Task: estimate the harmonic transition-state theory on rev-vdW-DF2 result for the reaction CH3CH2CHC* → CH3CHCHC* + H* on Ir(111) (remark: this method missed its lab check on barriers).
Answer: log10 kf(200 °C) in s⁻¹ 6.0, log10 kf(300 °C) in s⁻¹ 7.3, log10 kf(400 °C) in s⁻¹ 8.1 and log10 of the backward rate constant in site⁻¹ s⁻¹ at 300 °C and unit coverages 6.7

Q: What does harmonic transition-state theory on rev-vdW-DF2 give for surface decomposition of CH3N(CH2)CH3* to CH3N(CH2)CH2* + H* on the Al termination of RuAl(100) (remark: this method missed its lab check on barriers)?
A: The log10 kf(200 °C) in s⁻¹ is -0.4, the log10 kf(300 °C) in s⁻¹ is 1.8, the log10 kf(400 °C) in s⁻¹ is 3.4 and the log10 of the backward rate constant in site⁻¹ s⁻¹ at 300 °C and unit coverages is 2.3.

Q: What does harmonic transition-state theory on RPBE//rev-vdW-DF2 give for the decomposition of adsorbed MoO((CH3)3CN) to adsorbed Mo((CH3)3CN) and adsorbed O on Mo(111)?
A: The log10 kf(200 °C) in s⁻¹ is 3.1, the log10 kf(300 °C) in s⁻¹ is 4.9, the log10 kf(400 °C) in s⁻¹ is 6.1 and the log10 of the backward rate constant in site⁻¹ s⁻¹ at 300 °C and unit coverages is 10.9.

Task: estimate the harmonic transition-state theory on RPBE//rev-vdW-DF2 result for the SiH4* + Br* reaction yielding SiH3* + HBr* on the Si-terminated (021) face of TiSi2 in the C49 structure (axis convention a < c < b) (remark: DFT didn't follow the whole path).
Answer: log10 of the forward rate constant in s⁻¹ at 200 °C, per site at unit coverages 4.8, log10 of the forward rate constant in s⁻¹ at 300 °C, per site at unit coverages 6.1, log10 of the forward rate constant in s⁻¹ at 400 °C, per site at unit coverages 7.1 and log10 of the backward rate constant in site⁻¹ s⁻¹ at 300 °C and unit coverages 9.1

Task: estimate the harmonic transition-state theory on rev-vdW-DF2 result for the reaction AlH(CH3)2Cl* + CoCl* → Al(CH3)2Cl* + CoHCl* on the Al/Co-terminated CoAl(110) surface (remark: this method missed its lab check on barriers; the program warned about an electronic state; the path may rise further; only an estimate, as no saddle converged).
Answer: log10 of the forward rate constant in s⁻¹ at 200 °C, per site at unit coverages 3.8, log10 of the forward rate constant in s⁻¹ at 300 °C, per site at unit coverages 5.1, log10 of the forward rate constant in s⁻¹ at 400 °C, per site at unit coverages 6.0 and log10 of the backward rate constant in site⁻¹ s⁻¹ at 300 °C and unit coverages 4.6

Q: What does harmonic transition-state theory on rev-vdW-DF2 give for the reaction SiHCl* → SiH* + Cl* on Ni/Si-terminated NiSi(111) (remark: this method missed its lab check on barriers)?
A: The log10 kf(200 °C) in s⁻¹ is 9.5, the log10 kf(300 °C) in s⁻¹ is 10.0, the log10 kf(400 °C) in s⁻¹ is 10.3 and the log10 of the backward rate constant in site⁻¹ s⁻¹ at 300 °C and unit coverages is 2.0.

Q: What does harmonic transition-state theory on optB88-vdW//rev-vdW-DF2 give for RhCl(CO)2_ads + Al_ads → Rh(CO)2_ads + AlCl_ads on (Al,Rh)-terminated RhAl(110) (remark: the same calculation in rev-vdW-DF2 missed its lab check on barriers; close to its periodic image, so may depend on the cell's size)?
A: The log10 of the forward rate constant in s⁻¹ at 200 °C, per site at unit coverages is 10.8, the log10 of the forward rate constant in s⁻¹ at 300 °C, per site at unit coverages is 11.3, the log10 of the forward rate constant in s⁻¹ at 400 °C, per site at unit coverages is 11.6 and the log10 of the backward rate constant in site⁻¹ s⁻¹ at 300 °C and unit coverages is -3.1.

Q: What does harmonic transition-state theory on r2SCAN+rVV10//rev-vdW-DF2 give for the reaction Ti(C6H6)* → Ti(cyclo[CCHCHCHCHCH])* + H* on Al-terminated γ-TiAl(110) (remark: the same calculation in rev-vdW-DF2 missed its lab check on barriers; the energy of spin polarization is rev-vdW-DF2's; the slab's lower magnetic state isn't used)?
A: The log10 kf(200 °C) in s⁻¹ is -5.8, the log10 kf(300 °C) in s⁻¹ is -2.6 and the log10 kf(400 °C) in s⁻¹ is -0.3.

Q: What does harmonic transition-state theory on rev-vdW-DF2 give for CH3NHCH2* → CH3NHCH* + H* on Cu(111) (remark: this method missed its lab check on barriers)?
A: The log10 kf(200 °C) in s⁻¹ is 4.6, the log10 kf(300 °C) in s⁻¹ is 6.2, the log10 kf(400 °C) in s⁻¹ is 7.4 and the log10 of the backward rate constant in site⁻¹ s⁻¹ at 300 °C and unit coverages is 8.0.

Q: What does harmonic transition-state theory on RPBE//rev-vdW-DF2 give for the surface reaction CHCHCHCCHCHC* + O* ⟶ CCHCHCCHCHC* + OH* on the Rh(211) slab?
A: The log10 of the forward rate constant in s⁻¹ at 200 °C, per site at unit coverages is -3.7, the log10 of the forward rate constant in s⁻¹ at 300 °C, per site at unit coverages is -0.8, the log10 of the forward rate constant in s⁻¹ at 400 °C, per site at unit coverages is 1.2 and the log10 of the backward rate constant in site⁻¹ s⁻¹ at 300 °C and unit coverages is -6.9.

Q: What does harmonic transition-state theory on r2SCAN+rVV10//rev-vdW-DF2 give for surface decomposition of PF3* to PF2* + F* on the Si termination of CoSi2(111) (remark: the same calculation in rev-vdW-DF2 missed its lab check on barriers)?
A: The log10 kf(200 °C) in s⁻¹ is 1.4, the log10 kf(300 °C) in s⁻¹ is 3.4, the log10 kf(400 °C) in s⁻¹ is 4.8, the log10 of the backward rate constant in site⁻¹ s⁻¹ at 300 °C and unit coverages is 3.7 and the log10 γ at 300 °C, γ = reaction probability per gas-surface collision is -0.1.

Q: What does harmonic transition-state theory on RPBE//rev-vdW-DF2 give for CH3O* → HCHO* + H* on the Mo/Si-terminated (110) surface of tetragonal MoSi2?
A: The log10 kf(200 °C) in s⁻¹ is 0.3, the log10 kf(300 °C) in s⁻¹ is 2.2, the log10 kf(400 °C) in s⁻¹ is 3.6 and the log10 of the backward rate constant in site⁻¹ s⁻¹ at 300 °C and unit coverages is 5.3.

Task: estimate the harmonic transition-state theory on r2SCAN+rVV10//rev-vdW-DF2 result for the reaction AlH(iPr-amd)* → AlH* + iPr-amd* on Al-terminated θ-CuAl2(001) (iPr-amd: N,N'-diisopropylacetamidinate) (remark: the same calculation in rev-vdW-DF2 missed its lab check on barriers; the saddle has no imaginary mode on a rigid slab).
Answer: log10 kf(200 °C) in s⁻¹ 2.4, log10 kf(300 °C) in s⁻¹ 4.3, log10 kf(400 °C) in s⁻¹ 5.7 and log10 of the backward rate constant in site⁻¹ s⁻¹ at 300 °C and unit coverages 2.7

Q: What does harmonic transition-state theory on optB88-vdW//rev-vdW-DF2 give for the reaction SiClOC(CH3)(CHC(CH3)(O))* → acac* + SiCl* on Sc/Si-terminated ScSi(010) (axes c < a < b) (acac: acetylacetonate) (remark: the same calculation in rev-vdW-DF2 missed its lab check on barriers; the program warned about an electronic state; the path may rise further; only an estimate, as no saddle converged; further bonds break past the saddle)?
A: The log10 kf(200 °C) in s⁻¹ is 12.4, the log10 kf(300 °C) in s⁻¹ is 12.4 and the log10 kf(400 °C) in s⁻¹ is 12.4.

Q: What does harmonic transition-state theory on RPBE//rev-vdW-DF2 give for the reaction Ti(N(CH3)2)Cl* → Ti(N(CH3)2)* + Cl* on N/Ti-terminated TiN(100)?
A: The log10 kf(200 °C) in s⁻¹ is -4.1, the log10 kf(300 °C) in s⁻¹ is -1.1, the log10 kf(400 °C) in s⁻¹ is 1.0 and the log10 of the backward rate constant in site⁻¹ s⁻¹ at 300 °C and unit coverages is 11.2.

Q: What does harmonic transition-state theory on rev-vdW-DF2 give for the reaction CH3NHCH* → CH3NHC* + H* on Si-terminated MnP-type RhSi(011) (axes b < a < c) (remark: this method missed its lab check on barriers)?
A: The log10 kf(200 °C) in s⁻¹ is -0.4, the log10 kf(300 °C) in s⁻¹ is 1.9, the log10 kf(400 °C) in s⁻¹ is 3.6 and the log10 of the backward rate constant in site⁻¹ s⁻¹ at 300 °C and unit coverages is 6.0.

Q: What does harmonic transition-state theory on r2SCAN+rVV10//rev-vdW-DF2 give for the reaction MoCl* → Mo* + Cl* on Si-terminated Mo3Si(110) (remark: the same calculation in rev-vdW-DF2 missed its lab check on barriers)?
A: The log10 kf(200 °C) in s⁻¹ is 0.5, the log10 kf(300 °C) in s⁻¹ is 2.6, the log10 kf(400 °C) in s⁻¹ is 4.0 and the log10 of the backward rate constant in site⁻¹ s⁻¹ at 300 °C and unit coverages is 11.6.

Q: What does harmonic transition-state theory on RPBE//rev-vdW-DF2 give for cyclo[C(CH2CH3)CH2CH2CH2CH]* + * → cyclo[C(CH2CH3)CH2CH2CHCH]* + H* on NiAl(110) (Al/Ni-terminated) (remark: the reactant is unbound in this method, so this means little)?
A: The log10 kf(200 °C) in s⁻¹ is 0.4, the log10 kf(300 °C) in s⁻¹ is 2.6 and the log10 kf(400 °C) in s⁻¹ is 4.1.

Task: estimate the harmonic transition-state theory on RPBE//rev-vdW-DF2 result for surface decomposition of CH3N* to CH2N* + H* on the Si termination of Mo5Si3(110).
Answer: log10 kf(200 °C) in s⁻¹ 1.5, log10 kf(300 °C) in s⁻¹ 3.4, log10 kf(400 °C) in s⁻¹ 4.8 and log10 of the backward rate constant in site⁻¹ s⁻¹ at 300 °C and unit coverages 6.3

Task: estimate the harmonic transition-state theory on optB88-vdW//rev-vdW-DF2 result for Ta(NH)Cl5* → Ta(NH)Cl4* + Cl* on the N-terminated ε-TaN(10-11) surface (remark: the same calculation in rev-vdW-DF2 missed its lab check on barriers).
Answer: log10 kf(200 °C) in s⁻¹ 12.1, log10 kf(300 °C) in s⁻¹ 12.2 and log10 kf(400 °C) in s⁻¹ 12.2

Task: estimate the harmonic transition-state theory on optB88-vdW//rev-vdW-DF2 result for the surface reaction CH3C(O)NCH2* + O* ⟶ CH3C(O)NCH* + OH* on the Co(0001) slab (remark: the same calculation in rev-vdW-DF2 missed its lab check on barriers).
Answer: log10 of the forward rate constant in s⁻¹ at 200 °C, per site at unit coverages 1.6, log10 of the forward rate constant in s⁻¹ at 300 °C, per site at unit coverages 3.7, log10 of the forward rate constant in s⁻¹ at 400 °C, per site at unit coverages 5.1 and log10 of the backward rate constant in site⁻¹ s⁻¹ at 300 °C and unit coverages 5.7

Task: estimate the harmonic transition-state theory on RPBE//rev-vdW-DF2 result for the reaction CH2C(CH2)CH2O* → tmm* + O* on Ru(10-11) (tmm: trimethylenemethane).
Answer: log10 kf(200 °C) in s⁻¹ 8.0, log10 kf(300 °C) in s⁻¹ 9.0, log10 kf(400 °C) in s⁻¹ 9.7 and log10 of the backward rate constant in site⁻¹ s⁻¹ at 300 °C and unit coverages -1.6

Task: estimate the harmonic transition-state theory on optB88-vdW//rev-vdW-DF2 result for the reaction SiOC(CH3)(CHC(CH3)(O))* → acac* + Si* on Si-terminated PtSi(011) (axes b < a < c) (acac: acetylacetonate) (remark: the same calculation in rev-vdW-DF2 missed its lab check on barriers; the barrier may be too low, as DFT didn't follow the whole path; a much lower path may exist).
Answer: log10 kf(200 °C) in s⁻¹ -0.6, log10 kf(300 °C) in s⁻¹ 2.0, log10 kf(400 °C) in s⁻¹ 3.8 and log10 of the backward rate constant in site⁻¹ s⁻¹ at 300 °C and unit coverages 3.9

Q: What does harmonic transition-state theory on r2SCAN+rVV10//rev-vdW-DF2 give for the reaction BO* → B* + O* on Al/Sc-terminated Al3Sc(111) (remark: the same calculation in rev-vdW-DF2 missed its lab check on barriers; the saddle has no imaginary mode on a rigid slab; the surface itself rearranges)?
A: The log10 kf(200 °C) in s⁻¹ is 7.2, the log10 kf(300 °C) in s⁻¹ is 8.1 and the log10 kf(400 °C) in s⁻¹ is 8.8.